In-Ga-O in the amorphous phase (In:Ga at. ratio 1:2), O atom (bonded to 2 In and 2 Ga; 2.91 Å from the defect) at an O vacancy (charge +2; the missing O was bonded to 3 Ga; nearest metals Ga at 2.2 Å, Ga at 2.6 Å, Ga at 2.6 Å, Ga at 3.1 Å and Ga at 3.2 Å)
functional: HSE06 on r²SCAN geometries
remark: such values missed their lab check; a learned potential made the glass; includes a lasting rearrangement of the glass
oxygen-17 quadrupolar coupling C_Q: -1.66 MHz

amorphous mixed oxide of indium, gallium and zinc in the atomic proportions 2:3:1, O atom (bonded to 3 Ga; 2.92 Å from the defect) at an O vacancy (charge 0; the missing O was bonded to 2 In and 1 Ga; nearest metals Ga at 1.5 Å, In at 2.4 Å, In at 2.5 Å, Zn at 2.9 Å and Ga at 2.9 Å)
functional: r2SCAN
remark: such values missed their lab check; a learned potential made the glass
oxygen-17 quadrupolar coupling C_Q: 5.21 MHz
electric-field-gradient (EFG) asymmetry η: 0.20